{"compound": "β-Li2SO4", "space_group": "P21/c", "system": "(100) surface, 8.1 Å film", "method": "PBE", "electron affinity [eV]": 1.3}